Calculated properties

Task: estimate the ωB97M-V//ωB97X-D3(BJ) result for the reactant complex of the gas-phase ligand exchange Ti(CH3)2Cp2 + Zn(C2H5)2 → Ti(C2H5)(CH3)Cp2 + Zn(C2H5)(CH3) (2S+1 = 1) (remark: not checked against measurements).
Answer: ΔH(298 K) relative to separated reactants -25.6 kJ mol⁻¹